Simulation summary

| formula | space group | case | observed | method | remark | result |
|---|---|---|---|---|---|---|
| HfN | P63/mmc | -1.5% uniaxial strain along [0001] | - | MS-PBEl | - | density of states N(E) averaged over approximately EF ± 0.2 eV 0.236 states/eV per atom; energy relative to the unstrained structure 4.578 meV atom⁻¹; uniaxial stress (+ tensile, − compressive) -8.223 GPa |
| Ag4 Ca2 Ge3 Sc1 | P-4m2, no. 115 | - | - | MACE-MPA-0 (machine-learned potential) | without LO-TO splitting | maximum zone-center phonon frequency (no LO-TO splitting) 195 cm^-1 |
| Heusler-type trimanganese silicide | - | - | - | r2SCAN meta-GGA | - | net magnetic moment μ 1.8 Bohr magnetons per atom |
| Al2 In1 N4 Sc1 | C2/m, no. 12 | - | - | DFT-LDA | - | calculated E_gap 1.9 eV |
| Mg2Ge3ZnO6 | Pm | - | - | DFT-LDA | - | calculated E_gap 1.1 eV |
| As4N6O | Pnnm | on the lattice of P4N6O | - | DFT (PBEsol) | - | CBM effective mass 0.60 m_e |
| Ba1 Ge1 Li4 Si2 | P4/mmm, no. 123 | - | - | DFT (PBEsol) | - | density 2.874 g cm⁻³; nearest-neighbor distance averaged over all atoms 2.651 angstrom; unit-cell edge length a 4.507 angstrom; cell parameter along the c axis 8.359 angstrom; avg. NN distance at the Li site (4 neighbors) 2.723 angstrom |
| chalcopyrite CuAlSe2 | I-42d | +3% biaxial strain in the (100) plane, other dimensions held | unstrained CuAlSe2 (chalcopyrite, I-42d): band gap = 2.65 eV (110 K, direct) | optB86b-vdW+U | - | calculated E_gap 1.2 eV |
| Ge1 Mo1 Si2 Ti4 | Imm2, no. 44 | (001) biaxial strain, ε = +1.2% | - | HSE06 hybrid DFT | - | volume 15 Å³ per atom |
| Hf1 Mn4 Zr1 | F-43m, no. 216 | up-up-down-down spin configuration | - | DFT (PBEsol) | - | volume 14 Å³ per atom |
| S2 Se8 Sn3 V2 | P3m1, no. 156 | keeping the Ta2Sn3S2Se8 lattice | - | r2SCAN+rVV10 | - | density of states N(E) averaged over approximately EF ± 0.4 eV 0.371 states/eV per atom; spin polarisation in the vicinity of the Fermi level 68.55 %; largest local magnetic moment (spin contribution) 1.494 Bohr magnetons |
| Cu6 Ir1 Ni1 | P4/mmm, no. 123 | (001) biaxial strain, ε = -1% | - | WC | - | calculated E_gap 0.0 eV |
| As1 Br1 Te1 | P3m1, no. 156 | keeping the TeAsI lattice | - | PBEsol+D3(BJ) | - | harmonic mean of the directional hole effective masses 0.726 m_e |
| Co1 Cu6 Nb2 Ti1 | P4mm, no. 99 | - | - | r2SCAN meta-GGA | - | ΔEf 0.0 eV atom⁻¹ |
| In3AlP2Sb2 | P3m1 | +1% biaxial strain in the (10-10) plane, other dimensions held | - | r2SCAN meta-GGA | - | optical reflectivity at a wavelength of 589 nm 36.37 %; real part of the complex refractive index at 589 nm 3.971; imaginary part of the refractive index at 589 nm 0.504; real part of the complex refractive index at 193 nm 1.107; imaginary part of the refractive index at 193 nm 2.332 |
| CuGaO2 (copper(I) gallium oxide) | Pm, no. 6 | - | - | r2SCAN-L | - | net magnetic moment μ 0.0 Bohr magnetons per atom |
| Cd3 Pb3 S2 Te4 | P4mm, no. 99 | - | - | WC | - | density of states N(E) averaged over approximately EF ± 0.4 eV 0.259 states/eV per atom |
| Ag3 Al5 | Cm, no. 8 | - | - | HSE06 hybrid DFT | - | ΔEf 0.0 eV atom⁻¹ |
| Ag3 Pt4 Sn1 | I4/mmm, no. 139 | +2.4% biaxial strain in (110), no Poisson relaxation | - | r2SCAN meta-GGA | - | nearest-neighbor distance averaged over all atoms 2.854 angstrom; shortest Ag–neighbor distance in the first coordination shell 2.837 angstrom; maximum distance from Ag to its first-shell neighbors 2.997 angstrom |
| Bi1 Sb3 Y4 | Cmmm, no. 65 | - | - | MS-PBEl | - | density of states N(E) averaged over approximately EF ± 0.2 eV 0.129 states/eV per atom |
| Cd1 Mg1 S2 | Cm, no. 8 | - | - | r2SCAN meta-GGA | - | volume 24 Å³ per atom |
| Li3TaNb2Co3Al3 | Cc | - | - | HSE06 hybrid DFT | doubtful: it includes the strain energy of another functional's geometry | energy relative to the Imm2 ordering with 100% unlike pairs 165.7 meV atom⁻¹ |
| Cu7 Ni2 Sn3 | P3m1, no. 156 | at 20 gigapascals | - | r2SCAN meta-GGA | - | volume 12 Å³ per atom |
| Rh5Pd4 | I4/mmm | - | - | N12 | doubtful: it includes the strain energy of another functional's geometry | ΔEf 0.1 eV atom⁻¹ |